Ba2AlZrS5 in Cmc21 / r2SCAN+rVV10 / saturation magnetization 0.021 T / spin polarization P at the Fermi energy 62 %
TiCoSi in Pnma / r²SCAN / saturation magnetization 0.25 T / spin polarization P at the Fermi energy 16 %
MnFe2Pt9 in P4/mmm / r²SCAN / saturation magnetization 0.94 T / spin polarization P at the Fermi energy -4 %
Ta2Ni9Au in P4/mmm / r²SCAN / saturation magnetization 0.010 T / spin polarization P at the Fermi energy -9 %